Calculated properties

* InGaZnO₄ in a low-density amorphous state at 5.24 g/cm³, O atom (neighbours Ga at 1.83 Å (which has 4 O), Ga at 1.86 Å (3 O), In at 2.22 Å (6 O); 3.11 Å from the defect) at an O vacancy (charge +1; the missing O was bonded to 2 In and 1 Ga; nearest metals In at 2.4 Å, In at 2.5 Å, Ga at 3.1 Å, Ga at 3.1 Å and In at 3.5 Å): DFT-r2SCAN (remark: not checked against measurements; a learned potential made the glass; this form is never the stable one in HSE06) contact hyperfine parameter for O-17 -55.4 MHz, smallest-magnitude principal component of the oxygen-17 hyperfine interaction -43.6 MHz, ¹⁷O HFC tensor principal value of intermediate magnitude -44.1 MHz, principal ¹⁷O hyperfine coupling constant of largest magnitude -78.4 MHz
* gas-phase reaction As(NMe2)3 + NH3 → As(NH2)(NMe2)2 + HNMe2: transition-state theory on ωB97M(2)//PBE0-D3(BJ) (remark: not checked against measurements; the barrier from the reactants' complex may be much higher) decadic logarithm of the rate per molecule (s⁻¹) at T = 200 °C with 100 Pa of the co-reactant -13.2, decadic logarithm of the rate per molecule (s⁻¹) at T = 300 °C with 100 Pa of the co-reactant -10.5, decadic logarithm of the rate per molecule (s⁻¹) at T = 400 °C with 100 Pa of the co-reactant -8.6
* amorphous indium-zinc oxide (1:5 In:Zn), Zn atom (neighbours O at 1.95, 1.96 and 2.00 Å; nearest metal Zn at 2.69 Å; 1.85 Å from the defect) at an O vacancy (charge +1; the missing O was bonded to 4 Zn; nearest metals Zn at 1.8 Å, Zn at 1.9 Å, Zn at 2.0 Å, Zn at 2.5 Å and Zn at 3.2 Å): LAK on r2SCAN geometries (remark: not checked against measurements; a learned potential made the glass; the isotropic part lacks core polarization; this form is never the stable one in HSE06) isotropic HFCC of ⁶⁷Zn 109 MHz, principal ⁶⁷Zn hyperfine coupling constant of smallest magnitude 100 MHz, ⁶⁷Zn hyperfine principal value (intermediate in magnitude) 102 MHz, largest-magnitude principal value of the ⁶⁷Zn hyperfine tensor 125 MHz
* Co/Si-terminated CoSi₂(110) with adsorbed cyclo-CH(SiH)CHCHCHCH: optB88-vdW//rev-vdW-DF2 (remark: the same calculation in rev-vdW-DF2 missed its lab check) formation energy relative to SiH₄(g), CH₄(g) and H₂(g) 4.64 eV
* α-gallium nitride, Re replacing Ga: r2SCAN with HSE06 band edges (remark: spin-orbit coupling matters here, and is left out; less sure for a partly filled d or f shell; an unsure finite-size correction; the host's gap may be too narrow) triple donor level (+2/+3) above E_v 0.54 eV, triple donor level (+2/+3) below E_c 2.68 eV
* zincblende gallium arsenide [F4̄3m], P in an interstitial position, q = +1, no scattering by free electrons or holes: PBEsol (partly with r2SCAN force constants) + T-matrix and Boltzmann transport (remark: the same calculation in r2SCAN missed its lab check on dopants that give free carriers; the defect's scattering is probably a little low; from a small supercell, whose images affect the defect strongly) κ_L at 300 K with 1 × 10¹⁷ defects/cm³ 35.8 W/(m K), 300 K lattice thermal conductivity at a defect density of 1E18 cm-3 34.4 W/(m K), 300 K lattice thermal conductivity at a defect density of 1E19 cm-3 27.3 W/(m K), lattice heat conductivity for 1 × 10²⁰ defects per cubic centimetre at 300 K 13.9 W/(m K), lattice thermal conductivity at 300 K for a defect concentration of 1 × 10²¹ cm⁻³ 4.90 W/(m K)
* clean (101̄0) face of AlN, reaction SiH4(g) → SiH3* + H* (dissociative adsorption; SiH3 goes to the Al atom and H to the N atom) at two top atoms that surface each other across a trough (bare Al and bare N), 1.23 nm² supercell: transition-state theory on ωB97M-V//r2SCAN+rVV10 (remark: r2SCAN+rVV10 missed its lab check on barriers) log10 r (r in s⁻¹ per free site), from the gas phase at 1 Torr and 1100 °C 2.4, log10 r (r in s⁻¹ per free site), from the gas phase at 1 Torr and 1350 °C 2.7, log10 r (r in s⁻¹ per free site), from the gas phase at 1 Torr and 1600 °C 2.9, log10 of the surface reaction rate constant in s⁻¹, starting from the adsorbed state, at 1100 °C 9.6, log10 of the surface reaction rate constant in s⁻¹, starting from the adsorbed state, at 1350 °C 10.1, log10 of the surface reaction rate constant in s⁻¹, starting from the adsorbed state, at 1600 °C 10.4
* β-Si₃N₄(0001) with 6.0 × 10¹⁴ cm⁻² OH and 6.0 × 10¹⁴ cm⁻² NH, HfCl4 adsorbed on a full inhibitor layer of (dimethylamino)trimethylsilane (bound by SiMe3(NMe2) + H* → SiC3H9* + C2H7N; 2.0 per nm²), surface cell area 1.50 nm²: HSE06-D3(BJ)//r2SCAN+rVV10 (remark: not checked against measurements; the slab has a lower form) adsorption energy of the intact molecule, negative when bound -0.45 eV